r2SCAN with semicore states run on amorphous InGaZnO4 (cooled at 3 K/ps), 24 Ga atoms, defect-free, quenched sample 5 (remark: such values missed their lab check; a learned potential made the glass) finished: mean size of the quadrupole coupling C_Q of ⁷¹Ga (over all) = 17.0 MHz, mean size of the quadrupole coupling C_Q of ⁷¹Ga (over the 19 bonded to 4 O) = 17.7 MHz, mean size of the quadrupole coupling C_Q of ⁷¹Ga (over the 4 bonded to 5 O) = 15.9 MHz